| compound | space group | case | method | remark | result |
|---|---|---|---|---|---|
| fluorite-type CaF2 | - | Pt diffusing interstitially, 2+ charge state | hybrid DFT (HSE06) | - | migration barrier in all three dimensions 2.03 eV |
| 3C-SiC | - | Ca diffusing interstitially, 2+ charge state | RPA+ on HSE06's orbitals | this method missed its lab check | migration energy for three-dimensional diffusion 1.26 eV |
| orthorhombic Si2N2O | - | Cl diffusing interstitially, 1+ charge state | RPA+ on r²SCAN's orbitals | this method missed its lab check | migration barrier along [0 0 1] 0.85 eV |
| InAl3As4 | P-43m | Al diffusing interstitially, ion charge: 3, path: the easiest | r²SCAN on a learned potential's paths | - | migration energy 1.45 eV |
| bulk 2H-WS2 | - | Fe diffusing interstitially, neutral charge state, unpaired electrons: 2 | hybrid DFT (HSE06) | - | migration barrier within the (0 0 1) plane 0.53 eV |
| wurtzite AlN | - | Si diffusing interstitially, neutral charge state | CCSD(T) embedded in RPA+ | this method missed its lab check | migration energy within the (0 0 1) plane 0.66 eV |
| θ-Al2O3 | - | Pd diffusing interstitially, neutral charge state | DFT (r2SCAN) | - | migration barrier along [0 1 0] 0.28 eV; upper-bound migration barrier for 2D percolation within the (2 0 -1) plane 2.76 eV; upper limit on E_mig for 3D diffusion 2.85 eV |
| orthorhombic YF3 | - | Co diffusing interstitially, neutral charge state, unpaired electrons: 1 | hybrid DFT (HSE06) | - | migration barrier along [0 1 0] 0.18 eV |